When rhombohedral CdIr4 in R-3m, no. 166 is calculated with PET-OMAD-S (machine-learned potential), the arithmetic mean of the Voigt and Reuss shear moduli is 132.4 GPa, the Hill-averaged Young's modulus is 341.7 GPa, the elastic constant C11 is 539.6 GPa, the elastic constant C12 is 166.1 GPa, the elastic constant C13 is 146.9 GPa and the elastic constant C33 is 459.3 GPa.

We ran DFT-PBEsol on orthorhombic AuCuSn2 (0 0 1) in Pnnm, no. 58 (d_slab = 6.4 Å) and found that its E_vac − EF is 4.54 eV.

We ran DFT-PBE on monoclinic TiW4 (1 0 0) in C2/m, no. 12 (d_slab = 12.9 Å) and found that its ⟨dNN⟩ is 2.640 angstrom, its film thickness t from the outermost nuclear positions is 11.28 angstrom and its shortest interatomic distance is 2.537 angstrom.

We ran GFN1-xTB (tight binding) on neutral V_{O} (site 2 of 4) in tetragonal Li3O16Ti8 in P-4m2, no. 115 (supercell size: 27 atoms) and found that its electronic density of states near the Fermi level (within about 0.4 eV) is 0.557 states/eV per atom.

When a neutral Cd vacancy in BeCdSi2P4 in I-4 (32-atom cell, from the pure elements) is calculated with DFT-PBE, the defect formation enthalpy ΔHf is 2.57 eV.

We ran DFT-PBE on hexagonal BiMn (10-10) in P6_3/mmc, no. 194 (d_slab = 11.2 Å) and found that its E_vac − EF is 4.28 eV.

We ran DFT (r2SCAN) on monoclinic Nb2O10TaV in Cm, no. 8 and found that its calculated density is 5.167 g/cm3, its ⟨dNN⟩ is 1.855 angstrom, its lattice parameter a is 7.622 angstrom, its b lattice parameter is 7.533 angstrom, its unit cell dimension c is 6.799 angstrom and its interaxial angle β in the conventional cell is 108.0 degrees.

When hexagonal GePd6Si2 (10-10) in P-62m, no. 189 (d_slab = 11.3 Å) is calculated with DFT-PBEsol, the E_vac − EF is 4.82 eV.